Computed values

According to MS-PBEl, LaLuRh5B4 [Fmm2] (remark: doubtful: it includes the strain energy of another functional's geometry) has a mixing energy relative to La2Rh5B4 and Lu2Rh5B4 in the Fmmm structure of 16.02 meV/atom.